First-principles data

With DFT-LDA, we obtain for hexagonal NaRbTe (P6̄2m, #189) (remark: doubtful: it includes the strain energy of another functional's geometry) a formation energy of -0.86 eV per atom. Calculations on trigonal ScAl₃N₄ (P3m1, #156) with mTASK yield a computed band gap of 4.28 eV. Calculations on tetragonal ZrCuGe₂ (P4/nmm, #129) with BLYP yield a computed band gap of 0.00 eV. With DFT-LDA, we obtain for tetragonal Na₂GeN₂ (I4/mmm, #139) (remark: without LO-TO splitting) a highest zone-center phonon of 964 cm⁻¹. With DD-r2SCANH, we obtain for rhombohedral K₃TaSeTe₃ (R3m, #160) (uniaxial [11̄00] strain of +2.4%) a computed smallest direct gap of 2.754 eV. With PET-OMat-S (machine-learned potential), we obtain for tetragonal Zr₂VC₃ (I4/mmm, #139) a formation energy of -0.62 eV per atom. Calculations on α-AgGaO₂ (applied [112̄0]–[0001] shear of +4.5%) with r2SCAN meta-GGA yield a lowest optical phonon at the zone centre (negative if imaginary) of 79.13 cm⁻¹. With SevenNet-l3i5 (machine-learned potential), we obtain for orthorhombic Cu₂CdSiSe₄ (Pmn2₁, #31) a lowest optical phonon at the zone centre (negative if imaginary) of 39.87 cm⁻¹. With r2SCAN+D3(BJ), we obtain for tetragonal V₃S₂ (I4/mmm, #139) a density of states within about 0.2 eV of the Fermi level of 0.662 states/eV per atom. With optB86b-vdW+U, we obtain for GdSnN (P4/nmm) a magnetic moment of 2.21 μB per atom. With r2SCAN meta-GGA, we obtain for orthorhombic HfO₂ (Pca2₁, #29) (applied [100]–[010] shear of +3.6%) (remark: doubtful: two programs disagree under PBEsol) a longest distance from Hf to its first shell of neighbours of 2.271 Å. Calculations on rhombohedral LiMgH₃ (R3c, #161) with r2SCAN meta-GGA yield a volume of 9.4 Å³ per atom. With r2SCAN meta-GGA, we obtain for stannite Cu2CdSnS4 (I-42m) (-1.2% uniaxial strain along [001]) a computed smallest direct gap of 0.268 eV. Experiment gives unstrained Cu2CdSnS4 (tetragonal, I-42m) a band gap of 1.38 eV. With DFT (PBEsol), we obtain for Sc2CoPt3Ag2 (Fmmm) a bulk modulus of 173 GPa. Calculations on LiCdP (R-3m) with DFT-LDA yield a hole mass (harmonic mean over directions) of 0.279 m_e. Calculations on cubic Ni₄N with DFT-LDA yield a density of states within about 0.2 eV of the Fermi level of 1.649 states/eV per atom, a spin polarisation near the Fermi level of -46.67 % and a largest spin moment on one atom of 0.615 μB. With MACE-MPA-0 (machine-learned potential), we obtain for trigonal PbGe₄Si (P3m1, #156) a bulk modulus of 58 GPa. Calculations on monoclinic InGaSSe (Cm, #8) (under biaxial strain of -1.5% in the (001) plane) with MACE-MPA-0+D3(BJ) (machine-learned potential) yield an energy relative to the unstrained cell of 1.225 meV/atom and a mean in-plane stress, positive in tension of -0.538 GPa. With r2SCAN+D3(BJ), we obtain for 1T-HfS₂ (P3̄m1, #164) (under biaxial strain of +1% in the (0001) plane) an energy relative to the unstrained cell of 2.300 meV/atom and a mean in-plane stress, positive in tension of 1.750 GPa. Calculations on trigonal Sc₂InAlN₄ (P3m1, #156) with DFT (PBEsol) yield a computed smallest direct gap of 1.720 eV. With HISS, we obtain for TiSi5C6 (P3m1) an elastic constant C13 of 77.33 GPa, an elastic constant C33 of 544.8 GPa, an elastic constant C44 of 44.98 GPa and a Poisson's ratio (Hill average) of 0.291. With HSEsol, we obtain for triclinic Pd₃Pt₅In₄ (P1̄, #2) a computed band gap of 0.00 eV. Calculations on hexagonal LaPt₄Zn (P6̄m2, #187) with r2SCAN+SOC yield a formation energy of -0.83 eV per atom. With r2SCAN meta-GGA, we obtain for hexagonal W (P6/mmm, #191) (remark: without LO-TO splitting) a highest zone-center phonon of 165 cm⁻¹.